Computed values

Mn3Be (Fm-3m) / r2SCAN / max. atomic moment: 3.61 μ_B / volume magnetization μ_0M: 0.87 T / Fermi-level spin polarization magnitude: 2 %
Mn6CrO7 (#115) / r²SCAN+U / max. atomic moment: 3.98 μ_B / volume magnetization μ_0M: 0.00 T / magnetic energy difference ΔE = E_other − E_FM (lowest-energy other order): -198 meV per magnetic atom
CaNi2 (#191) / r2SCAN / max. atomic moment: 0.36 μ_B / volume magnetization μ_0M: 0.00 T / Fermi-level spin polarization magnitude: 0.00 %
Cs3RbCaCr3Br6Cl6 (R-3) / r²SCAN+rVV10 / max. atomic moment: 3.53 μ_B / volume magnetization μ_0M: 0.24 T / magnetic energy difference ΔE = E_other − E_FM (lowest-energy other order): 43 meV per magnetic atom